DFT results

With B2GP-PLYP-D3(BJ)//ωB97X-D3(BJ), we obtain for the gas-phase dissociative electron attachment e⁻ + GaCl(NMe3) → GaCl⁻ + NMe3 (remark: not checked against measurements) an E$_{th}$ (thermochemical, 0 K) of 0.47 eV.
Calculations on interstitial Li in wurtzite AlN (P63mc) (charge +1, no free-carrier scattering, 1e20 defects/cm³, averaged over directions) with HSE06 (partly with r²SCAN force constants) + T-matrix and Boltzmann transport (remark: the same calculation in r2SCAN missed its lab check on dopants that give free carriers; the defect's scattering is probably a little low) yield a κ$_{L}$ at 200 K of 434 W/(m·K), a κ$_{L}$ at 400 K of 169 W/(m·K) and a κ$_{L}$ at 600 K of 108 W/(m·K).